With transition-state theory with Eckart tunneling on r²SCAN-D4//ωB97X-D3(BJ), we obtain for the gas-phase protolysis Al(CH₃CH(CH₃)O)(CH₃)₂ + PH₃ → Al(CH₃)₂(PH₂) + CH₃CH(CH₃)OH (remark: the same calculation in ωB97M-V missed its lab check on rates) a log₁₀ of the rate coefficient in cm³ molecule⁻¹ s⁻¹ at 100 °C in the high-pressure limit of -22.3, a log₁₀ of the rate coefficient in cm³ molecule⁻¹ s⁻¹ at 200 °C in the high-pressure limit of -20.4, a log₁₀ of the rate coefficient in cm³ molecule⁻¹ s⁻¹ at 300 °C in the high-pressure limit of -19.2 and a log₁₀ of the rate coefficient in cm³ molecule⁻¹ s⁻¹ at 400 °C in the high-pressure limit of -18.4.
With transition-state theory with Eckart tunneling on PW6B95-D3(BJ)//ωB97X-D3(BJ), we obtain for the gas-phase protolysis Si(CH3)3(N(CH3)2) + CH3C(O)OH → Si(CH3)3(OC(CH3)(O)) + HN(CH3)2 (remark: the same calculation in ωB97M-V missed its lab check on rates; overstated, as the saddle lies below the reactants) a log₁₀ of the rate coefficient in cm³ molecule⁻¹ s⁻¹ at 100 °C in the high-pressure limit of -18.5, a log₁₀ of the rate coefficient in cm³ molecule⁻¹ s⁻¹ at 200 °C in the high-pressure limit of -18.0, a log₁₀ of the rate coefficient in cm³ molecule⁻¹ s⁻¹ at 300 °C in the high-pressure limit of -17.7 and a log₁₀ of the rate coefficient in cm³ molecule⁻¹ s⁻¹ at 400 °C in the high-pressure limit of -17.5.
Calculations on the protolytic elimination of CH₃OH from SiI₂(OCH₃)₂ + HI to form SiI₃OCH₃ in the gas phase with transition-state theory with Eckart tunneling on PW6B95-D3(BJ)//ωB97X-D3(BJ) (remark: the same calculation in ωB97M-V missed its lab check on rates) yield a log₁₀ of the rate coefficient in cm³ molecule⁻¹ s⁻¹ at 100 °C in the high-pressure limit of -25.9, a log₁₀ of the rate coefficient in cm³ molecule⁻¹ s⁻¹ at 200 °C in the high-pressure limit of -23.4, a log₁₀ of the rate coefficient in cm³ molecule⁻¹ s⁻¹ at 300 °C in the high-pressure limit of -21.8 and a log₁₀ of the rate coefficient in cm³ molecule⁻¹ s⁻¹ at 400 °C in the high-pressure limit of -20.6.
With transition-state theory with Eckart tunneling on CCSD(T)//ωB97X-D3(BJ), we obtain for the protolytic elimination of HF from NbClF₄ + HCl to form NbCl₂F₃ in the gas phase (remark: the same calculation in ωB97M-V missed its lab check on rates; its basis overbinds saddles with such heavy atoms, so the barrier is probably too low) a log₁₀ of the rate coefficient in cm³ molecule⁻¹ s⁻¹ at 100 °C in the high-pressure limit of -17.5, a log₁₀ of the rate coefficient in cm³ molecule⁻¹ s⁻¹ at 200 °C in the high-pressure limit of -16.7, a log₁₀ of the rate coefficient in cm³ molecule⁻¹ s⁻¹ at 300 °C in the high-pressure limit of -16.1 and a log₁₀ of the rate coefficient in cm³ molecule⁻¹ s⁻¹ at 400 °C in the high-pressure limit of -15.6.